PBEsol ΔSCF on r²SCAN+rVV10 geometries predicts that a C atom (in a molecule with no bond to the surface; bonded to 3 H and Si; one of 2 alike) of intact adsorbed SiMe2(NMe2)2 on OH-terminated α-cristobalite SiO2(101) bearing 4.9 single Si–OH groups per square nanometer (surface coverage 0.61 nm⁻²) (remark: its lab check passed, but had no case like this) has a C 1s BE (vs. E_vac of the adsorbate-free surface, one-point calibration to experiment) of 290.06 eV.